DFT results

Crystal, Space group, System, Functional, Remark, Result
gas-phase dissociative ionization e⁻ + TaMe5 → TaMe4⁺ + CH3 + 2 e⁻, -, -, r2SCAN-D4//ωB97X-D3(BJ), not checked against measurements, reaction threshold energy from thermochemistry at 0 K 7.77 eV
t-phase HfO2 (P42/nmc) with 6.25% La (cation-site basis) and 1.56% compensating O vacancies (O-site basis), -, "in-plane lattice fixed to the polar phase's (111) plane at -3% biaxial strain, most stable orientation of this phase, one Hf30La2O63 special quasirandom structure", r2SCAN+rVV10, "the tetragonal cell is distorted, and is tetragonal only on average", mean Born dynamical charge of La 4.21 e; mean Born dynamical charge of Hf 5.23 e; mean Born dynamical charge of O -2.63 e
Sb substituting for Si at the (101) twin boundary in MnP-type NiSi, -, one solute atom per 1.01 nm², RPBE, not checked against measurements; the fracture surfaces are metastable, "Rice-Wang strengthening energy per solute atom (positive = strengthening, negative = embrittling), solute in its most stable site on either fracture surface -1.37 eV"
reaction Ni(CH3N(CH3)CH2C(CH3)O)(dmap)* → Ni(dmap)* + CH3N(CH3)CH2C(CH3)O* on Ni(111), -, dmap: 1-dimethylamino-2-propoxide, harmonic transition-state theory on r2SCAN+rVV10//rev-vdW-DF2, the same calculation in rev-vdW-DF2 missed its lab check on barriers; no saddle was found on the path, "lg(k_fwd/s⁻¹) at 200 °C 10.4; lg(k_fwd/s⁻¹) at 300 °C 11.1; lg(k_fwd/s⁻¹) at 400 °C 11.6; log10 of the site-normalized backward rate constant in s⁻¹ at unit coverages, 300 °C 9.0"
zincite (zinc oxide), -, "nearest-neighbor H_{i}–Mg_{Zn} pair, charge +1, Cs symmetry, atom: the defect's Mg, with 4 O as neighbours", r²SCAN, -, largest eigenvalue of the on-site force-constant matrix (all other atoms held fixed) 15.1 eV/Å²; intermediate principal value of the onsite force-constant tensor Φii (all other atoms clamped) 14.2 eV/Å²; lowest eigenvalue of the single-atom Hessian (all other atoms frozen) 11.7 eV/Å²
CH3CO + O → CH2CO + OH reaction with all species adsorbed on Ru(10-15), -, -, optB88-vdW//rev-vdW-DF2, not checked against measurements, "surface reaction energy ΔE, each adsorbate in its own cell 0.17 eV"
OH-terminated amorphous Al2O3 (7.2 OH nm⁻²), -, "C atom (bonded to 3 H and N; one of 4 alike) of intact adsorbed SiMe2(NMe2)2, θ = 0.90 nm⁻²", HSE06 ΔSCF on r2SCAN+rVV10 geometries, "not checked against measurements; one small patch, and a learned potential made the glass; the surface is metastable, as it has a lower form", ΔEb(C 1s) vs. C bound to 3 H and one N in gaseous (CH3)2Si[N(CH3)2]2 0.27 eV
unsupported 4-cation-layer (100) slab cleaved from ferroelectric o-ZrO2 (Pca21), -, "c-axis polarization, substitution of 2 F for one O on both sides of the slab (2 per side, cell area 26 Å²)", r2SCAN+rVV10, not checked against measurements, "interlayer separation Δz between cation planes 1 and 2 (plane 1 at the surface, two-face average) 2.661 Å; interlayer separation Δz between cation planes 2 and 3 (plane 1 at the surface, two-face average) 2.634 Å"
BN, F-43m, "P on N's site next to a vacancy of N, in the lowest form on its migration path", r²SCAN, not checked against measurements, "relaxation volume (charge state +1, electron reservoir at the VBM) 9.4 Å3; relaxation volume in charge state +1 with the Fermi level at the conduction band minimum 10.0 Å3"
gaseous Sb(SiH3), -, name: (silyl)antimony, binary-encounter-Bethe (BEB) theory on Hartree-Fock orbitals with an ωB97M-V threshold, not checked against measurements, total electron-impact ionization cross section at 10 eV 0.697 Å²; total electron-impact ionization cross section at 12 eV 1.84 Å²; total electron-impact ionization cross section at 15 eV 3.52 Å²; total electron-impact ionization cross section at 20 eV 5.99 Å²; total electron-impact ionization cross section at 30 eV 8.78 Å²; total electron-impact ionization cross section at 50 eV 10.0 Å²
amorphous InGaZnO4, -, "In atom (with a share of the trapped electrons; neighbours O at 2.19, 2.45 and 2.45 Å; nearest metal Ga at 2.81 Å; 2.55 Å from the defect) at an O vacancy holding one H (charge -1; as H on metal; the missing O was bonded to 1 Ga and 2 Zn; nearest metals Ga at 1.8 Å, Zn at 2.1 Å, In at 2.5 Å, Zn at 3.0 Å and Zn at 3.4 Å)", HSE06 on r2SCAN geometries, "such values missed their lab check, which had only other elements; a learned potential made the glass; metals trap two of the electrons, and in HSE06 such forms are almost never as stable as charge +1; includes a lasting rearrangement of the glass", ¹¹⁵In NMR quadrupolar coupling parameter C_Q -393 MHz; quadrupolar asymmetry parameter ηQ 0.22
pristine Mo(110), -, "reaction MoCl5 → MoCl4* + Cl* at a full inhibitor layer of methanesulfonic acid (bound by MeSO3H → CH3SO3* + ½ H2; 5.9 per nm²), surface cell area 1.54 nm²", r2SCAN+rVV10, "the inhibitors move aside, over an unknown barrier", Bader net atomic charge of the reacting Cl at the saddle point -0.64 e
monoclinic gallium oxide, -, "nearest-neighbor O_{i}–O_{i} pair, charge +2, on the O site with 3 Ga at 1.84 to 1.94 Å, atom: O with 2 O at 1.42 to 1.44 Å, part of the defect", r2SCAN ΔSCF, "such values missed their lab check; less sure, as charge may have moved towards the hole", O 1s BE shift referenced to the mean over O sites in the pristine host 5.49 eV; ΔEB(O 1s) due to final-state effects (vs. site-averaged O in the pristine host) -0.31 eV
otherwise bare Si(001)-(2×1), -, "reaction SiHCl2* → SiHCl* + Cl* (decomposition of an adsorbed fragment; the group's Cl moves to a surface Si atom that is three or more bonds from its site, and its Si atom bonds to a surface Si atom that is two bonds from its site) at the two atoms of one dimer (Si-SiHCl2 and Si-H), 2.36 nm² supercell", RPBE//r2SCAN+rVV10, not checked against measurements, ΔEr to the product at the lowest-energy site found -0.70 eV
Ca2Zn3Sn6, "Cmcm, No. 63", "r2SCAN-relaxed structure, c < a < b", r²SCAN, -, average carrier speed at the Fermi level 7.18 ×10⁵ m/s
2H-MoSe2, P63/mmc, "Nb on Mo's site, in the growth that favours it most, with chemical potentials relative to the elements of -1.6 eV for Nb and -0.85 eV for Mo", r2SCAN+rVV10 with HSE06 band edges, not checked against measurements, formation energy at the VBM for charge state -1 0.36 eV; defect formation energy at mid-gap -0.34 eV
gaseous Re(OH)2, -, name: dihydroxorhenium, ωB97X-D3(BJ), a ground state's spin is unsure, distance from central Re to ligand O 1.873 Å; angle subtended at Re by two O atoms 165 degrees
AlI3 adsorbed on the Al/Sc termination of Al3Sc(111), -, -, r2SCAN+rVV10//rev-vdW-DF2, the same calculation in rev-vdW-DF2 missed its lab check, "binding energy to the surface (negative if bound) -2.53 eV; formation energy (reference species: Al(s), HI(g), H2(g)) -5.37 eV"
Si monovacancy near the SiO2/Si(001) interface (model 3), -, "Si side of interface 2, 8.8 Å in, site bound to 4 Si", HSE, one site in one model; shallow levels aren't counted; a nearby site is lower; a lower state of another sort isn't counted; the defect moves or rebonds away from this site; the carrier is trapped on other atoms nearby, charge state of lowest formation energy with EF at the silicon valence band edge 1 e; q at EF = E_CBM of Si -2 e
zinc-blende boron arsenide, -, "P_{B} defect, N_defect = 1e20 cm^-3, charge state +2, free-carrier scattering omitted", PBEsol (partly with r2SCAN force constants) + T-matrix and Boltzmann transport, "the same calculation in r2SCAN missed its lab check on dopants that give free carriers; from a small supercell, whose images affect the defect strongly", phonon thermal conductivity at 200 K 365 W/m-K; phonon thermal conductivity at 400 K 222 W/m-K; phonon thermal conductivity at 600 K 161 W/m-K
YNiGa, "Pnma, No. 62", "structure optimized with r2SCAN, axes chosen so that c > a > b", LAK + Boltzmann transport with a constant mean free path, not checked against measurements, "transverse orbital magnetoresistance ratio averaged over three axes for field times mean free path of 100 T nm 2.1 %; transverse orbital magnetoresistance ratio averaged over three axes for field times mean free path of 1000 T nm 46 %; longitudinal orbital magnetoresistance Δρ/ρ at Bℓ = 100 T nm, averaged over three axes 1.3 %; longitudinal orbital magnetoresistance Δρ/ρ at Bℓ = 1000 T nm, averaged over three axes 25 %"
"Si3N4(0001) (β phase, NH2: 6.0 nm⁻², NH: 6.0 nm⁻²)", -, "surface N atom (bonded to 2 H and Si, and to Al of the adsorbate; level with the adsorbate-free surface's top heavy atom; one of 2 alike) beside the adsorbed product of the step N-AlMe(OiPr)* + NH3 → N-Al(NH2)(OiPr)* + CH4 (earlier: AlMe2(OiPr) monomer binds at N-H and loses Me as CH4), θ = 0.67 nm⁻²", HSE06 ΔSCF on r2SCAN+rVV10 geometries, "its lab check passed, but had no case like this; the product may have lower forms", BE(N 1s) relative to E_vac of the surface prior to adsorption (single-line experimental calibration) 402.68 eV; EB(N 1s) − EB(substrate N 1s) 2.24 eV
"Ca–Se pair (neutral atoms, isolated)", -, "lowest state found, impact parameter b = 0, vs. Ecm", scalar-relativistic LDA, not checked against measurements, closest-approach distance at 1000 eV 0.534 Å; closest-approach distance at 3000 eV 0.3659 Å
ZrSiO4, I41/amd, "vacancy of Si, charge -3, spin 1/2, about Cs symmetry, nucleus: Zr with 8 O at 1.98 to 2.41 Å, 2.15 Å from the atom with the most spin", r2SCAN on HSE06 geometries, this charge is never the stable one; the isotropic part lacks core polarization; in a test radical the isotropic part was over 25% off the all-electron value, ⁹¹Zr dipolar hyperfine term T (A∥ = a_iso + 2T) -1.92 MHz
gaseous SiFClBr2, -, name: dibromochlorofluorosilane, ωB97M-V//ωB97X-D3(BJ), -, bromine 4p content of the orbital vacated by vertical electron removal 94 %; chlorine 3p content of the orbital vacated by vertical electron removal 5 %; r.m.s. radius of the orbital that loses an electron on vertical ionisation 2.2 Å
3-atom Al cluster on the Cu(100) surface, -, lowest-energy structure lying parallel to the surface, r2SCAN+rVV10, -, "min. d(Al–Al), intracluster 2.59 Å; shortest distance to a surface Cu atom 2.40 Å; cluster net spin magnetic moment from Hirshfeld analysis 0.0 μ_B; cluster–substrate binding energy excluding the relaxation of the detached cluster (positive = bound) 8.33 eV"
3C-SiC, F-43m, "Ti on Si's site, neutral, 1e20 defects/cm³", HSE06 (partly with r2SCAN force constants) + T-matrix and Boltzmann transport, "the same calculation in r2SCAN missed its lab check; from a small supercell, whose images affect the defect strongly", ⟨τph-def⁻¹⟩ at 2 THz (IFC perturbation only) 0.13 ns⁻¹; ⟨τph-def⁻¹⟩ at 3 THz (IFC perturbation only) 0.68 ns⁻¹; ⟨τph-def⁻¹⟩ at 4 THz (IFC perturbation only) 2.3 ns⁻¹; ⟨τph-def⁻¹⟩ at 6 THz (IFC perturbation only) 16 ns⁻¹; ⟨τph-def⁻¹⟩ at 8 THz (IFC perturbation only) 79 ns⁻¹; ⟨τph-def⁻¹⟩ at 12 THz (IFC perturbation only) 25 ns⁻¹
wet-etch step in which H3PO4 in water breaks the Ge-F bond of Ge(OH)3-F, -, "3 added explicit waters, c(etchant) = 1 mol/L, along the associative path", ωB97M-V/SMD//B3LYP-D4, this method missed its lab check; the change with temperature is unreliable, "maximum Gibbs energy rise from the reactants or any minimum to a later transition state at 80 °C 53.2 kJ mol⁻¹; log₁₀(k_TST/s⁻¹) per bond (80 °C, [etchant] = 1 M) 5.0; maximum Gibbs energy rise from the reactants or any minimum to a later transition state at 160 °C 71.5 kJ mol⁻¹; log₁₀(k_TST/s⁻¹) per bond (160 °C, [etchant] = 1 M) 4.3"
acid dissociation [TaOF3(OH)(H2O)]⁻ ⇌ [TaOF3(OH)2]²⁻ + H⁺ in aqueous solution, -, -, r2SCAN-D4/SMD//B3LYP-D4 with no outer waters and a literature proton hydration energy, the same calculation in ωB97M-V/SMD missed its lab check; the method's mean absolute error on like measurements is 4.0 log units, −log Ka at 25 °C 10.7
bixbyite indium oxide, -, "Se_{O} defect, charge 0, atom: In with 5 O at 2.08 to 2.24 Å and 1 Se at 2.49 Å, 2.5 Å from the defect", r²SCAN, -, net Bader charge on In in the ground state 1.82 e; change in In Bader charge relative to the perfect crystal -0.12 e
HF-mediated Si–N bond cleavage in the Si(NH2)(OH)2-NH2 cluster model of SiN_x in water, -, "3 added explicit waters, c(etchant) = 1 mol/L, along the associative path", ωB97M-V/SMD//B3LYP-D4, this method missed its lab check; the change with temperature is unreliable; ωB97M-V's Si-N barriers are far below those from measured etch rates, "maximum Gibbs energy rise from the reactants or any minimum to a later transition state at 80 °C 24.2 kJ mol⁻¹; log₁₀(k_TST/s⁻¹) per bond (80 °C, [etchant] = 1 M) 9.3"
formation of the GeO⁺/F⁻ ion pair in electron collisions with free GeOF molecules, -, -, ωB97M-V//ωB97X-D3(BJ), not checked against measurements, reaction threshold energy from thermochemistry at 0 K 9.96 eV